Computed values

Li2Mg5Ga4Te12 (I-4)
functional: the study of doping limits (r2SCAN, against HSE06's band edges)
p-type doping limit relative to the valence band maximum: 0.84 eV
depth of the n-type pinning level below the bottom of the conduction band: 0.84 eV
min(n-type doping limit below CBM, p-type doping limit above VBM): 0.84 eV

Eu4ZrN4 (C2/c, #15), (11-1) slab
functional: DFT-r2SCAN
surface formation energy: 0.70 J m-2